HSE06 predicts that HgCdO2 (C2/m) has a calculated band gap of 1.93 eV.
r2SCAN gives BaSr4Zn5 (P4/mmm) a calculated band gap of 0.00 eV.
HSE06 gives C8H24Cu5N34 (P-1) a calculated band gap of 2.56 eV.
r2SCAN predicts that LaMnGa3 (I-4m2) has a calculated band gap of 0.00 eV.